DFT results

PBE+D3(BJ) gives WMoSe4 in Pmma (-2% biaxial strain in the (100) plane) a strain-induced change in total energy of 12.15 meV atom⁻¹ and an average in-plane stress (tensile positive) of -4.906 GPa.

PET-MAD-S 1.6 (machine-learned potential) gives Ta₂AgLaO₇ in I4̄m2 (uniaxial strain ε = +2% along [110]) a strain-induced change in total energy of 2.778 meV atom⁻¹ and a longitudinal stress in uniaxial tension (+) or compression (−) of 3.080 GPa.

vdW-DF2 gives Ga₃InO₆ in Cm (uniaxial strain ε = -1% along [100]) a strain-induced change in total energy of 0.429 meV atom⁻¹ and a longitudinal stress in uniaxial tension (+) or compression (−) of -1.091 GPa.

SevenNet-0+D3(BJ) (machine-learned potential) gives NaTa3O8 in Pmmn (-2.4% uniaxial strain along [010]) a strain-induced change in total energy of 3.006 meV atom⁻¹ and a longitudinal stress in uniaxial tension (+) or compression (−) of -2.805 GPa.

DFT-PBE gives Ge7Si in P3m1 (+2% biaxial strain in the (0001) plane) a strain-induced change in total energy of 8.044 meV atom⁻¹ and an average in-plane stress (tensile positive) of 2.667 GPa.

PET-OMAD-S (machine-learned potential) gives VIn₂PO₈ in Amm2 (under biaxial strain of +3.6% in the (001) plane, other dimensions fixed) a strain-induced change in total energy of 22.76 meV atom⁻¹ and an average in-plane stress (tensile positive) of 7.122 GPa.

PET-OMat-S (machine-learned potential) predicts that SnSi₃Ge₄ in Pmm2 (under biaxial strain of +2% in the (001) plane, other dimensions fixed) has a strain-induced change in total energy of 8.219 meV atom⁻¹ and an average in-plane stress (tensile positive) of 2.663 GPa.

MACE-MPA-0 (machine-learned potential) predicts that Ti₃ZrN₄ in R3̄m ((0001)-plane biaxial strain: -0.8%) has a strain-induced change in total energy of 1.822 meV atom⁻¹ and an average in-plane stress (tensile positive) of -3.593 GPa.